Formula & Symmetry & Theory & Remark & Energy of mixing from In2Ga2SSe3 and In2Al2SSe3 in the P3m1 structure [meV/atom] \\
\hline
In$_4$AlGa$_3$S$_2$Se$_6$ & P3m1 & B3LYP & doubtful: it includes the strain energy of another functional's geometry & -3.968 \\